First-principles data

At the GGA-PBEsol level, Ca$_3$MgRh$_4$N$_4$ (I4/mmm, No. 139) shows a calculated bandgap energy of 0.0 eV.
According to DD-r²SCANH, Al$_3$As$_2$Sb (I$\bar{4}$m2, No. 119) ((001)-plane biaxial strain: -4.5%, cell clamped out of plane) has a calculated bandgap energy of 1.6 eV.
At the LDA level, gallium orthoarsenate (I$\bar{4}$, No. 82) (same cell size and shape as GaVO$_4$) shows a calculated bandgap energy of 3.2 eV.
At the HSE level, Cs4AuCuAs2 (C2/m) (at 4 GPa) shows a calculated bandgap energy of 1.3 eV.